DFT results

Compound & Symmetry & Case & Theory & Result \\
\hline
cubic Cu₃NbSe₄ & P4̄3m & lattice fixed to that of Cu₃NbS₄ & PBEsol & mean NN distance 2.393 Å; ⟨d⟩ from the Se site to its 4 NNs 2.402 Å \\
hexagonal Sc₂ZrN₂S₂ & P6̄m2 & lattice fixed to that of Lu₂ZrN₂S₂ & PBE & mean NN distance 2.409 Å; ⟨d⟩ from the Sc site to its 6 NNs 2.557 Å \\
hexagonal WSeS & P6̄m2 & uniaxial ε_[112̄0] = -2.25%, ε⊥ = 0 & PBE+D3(BJ) & mean NN distance 2.451 Å; shortest bond length from S to its first coordination sphere 2.400 Å; maximum first-shell S–neighbour separation r_max 2.422 Å \\
tetragonal GaBP₂ & P4̄m2 & lattice fixed to that of InBP₂ & PBEsol & mean NN distance 2.192 Å; ⟨d⟩ from the Ga site to its 4 NNs 2.399 Å \\
SiSn & Cm & +2% biaxial strain in the (010) plane, other dimensions held & PBEsol & mean NN distance 2.547 Å; shortest bond length from Si to its first coordination sphere 2.443 Å; maximum first-shell Si–neighbour separation r_max 2.744 Å \\
monoclinic Ga₄SeTe₅ & C2/m & lattice fixed to that of Sb₄SeTe₅ & rev-vdW-DF2 & mean NN distance 2.860 Å; ⟨d⟩ from the Ga site to its 6 NNs 2.937 Å \\
rhombohedral AgNiPCl & R3m & lattice fixed to that of AgNiPBr & PBEsol & mean NN distance 2.379 Å; ⟨d⟩ from the Cl site to its 6 NNs 2.754 Å \\
BeHgZn2Te4 & C2 & +2.4% biaxial strain in the (001) plane, other dimensions held & PBEsol & mean NN distance 2.630 Å; shortest bond length from Hg to its first coordination sphere 2.812 Å; maximum first-shell Hg–neighbour separation r_max 2.829 Å \\